With PBEsol, quasi-harmonic to first order, we obtain for NiCoSi4 (space group R-3m, rhombohedral) an α_L (directional mean, 300 K, PBEsol) of 8.8 10⁻⁶/K, an average linear thermal expansion coefficient from 300 to 1000 K calculated with PBEsol of 10.1 10⁻⁶/K, a PBEsol Grüneisen parameter γ at 300 K of 1.70 and a thermal pressure coefficient αK_T at 300 K (PBEsol) of 4.68 MPa/K. With PBEsol, quasi-harmonic to first order, we obtain for VMnGa5 (space group Cmmm) an α_L (directional mean, 300 K, PBEsol) of 13.5 10⁻⁶/K, an average linear thermal expansion coefficient from 300 to 1000 K calculated with PBEsol of 14.1 10⁻⁶/K, a PBEsol Grüneisen parameter γ at 300 K of 1.75 and a thermal pressure coefficient αK_T at 300 K (PBEsol) of 4.75 MPa/K.